Calculated properties

ordered Rb0.5K0.5PbAs [#156] | r2SCAN+rVV10 | NN Pb–As separation: 2.82 angstrom | NN K–As separation: 3.24 angstrom | NN Rb–As separation: 3.35 angstrom